| crystal | space group | case | theory | off-centre shift of strontium relative to the lattice site [Å] |
|---|---|---|---|---|
| 3C-SiC | F-43m | Sr on Si's site, charge +2, 2 unpaired electrons | r2SCAN | 0.03 |